Simulation summary

## tetragonal KCN (P4mm)
r2SCAN results
volume: 19.9 Å³ per atom

## hexagonal U5N4S (P6_3/mmc)
r2SCAN results
volume: 16.0 Å³ per atom